Computed values

According to GFN1-xTB (tight binding), Sn7Ge2Si7 (P3m1) (at 1 GPa) has an average volume per atom of 26.4 Å³/atom.
According to DFT-LDA, GaScN2 (C2/m, No. 12) ((001) plane strained biaxially by +3%, remaining dimensions unchanged) has a total energy per atom referenced to zero strain of 28.65 meV per atom and a direction-averaged in-plane stress σip (positive for tension) of 13.95 GPa.
At the MS2 level, Si6Ge5Sn (P3m1, No. 156) (remark: doubtful: it includes the strain energy of another functional's geometry) shows a formation energy from the elements of 0.07 eV/atom.
At the DFT (PBEsol) level, Zn2STe (P-4m2) (-3% biaxial strain in the (001) plane) shows an average volume per atom of 22.7 Å³/atom.
According to DFT (PBEsol), orthorhombic perovskite NbRbO3 (+2.4% axial strain along [001] at fixed cross-section) has a calculated minimum direct band gap of 3.121 eV.
According to r2SCAN meta-GGA, Ni2Hf3Si3 (Cmcm, No. 63) ((010) plane strained biaxially by +1.6%) has a density of states N(E) averaged over approximately EF ± 0.4 eV of 0.496 states/eV per atom, a total energy per atom referenced to zero strain of 6.775 meV per atom and a direction-averaged in-plane stress σip (positive for tension) of 4.523 GPa.
According to rev-vdW-DF2, Pb2Sb2O5 (P-3m1) has a formation energy from the elements of -1.06 eV/atom.
According to r2SCAN+rVV10, SnZrWTe6 (P3m1) has a density of states N(E) averaged over approximately EF ± 0.2 eV of 0.452 states/eV per atom.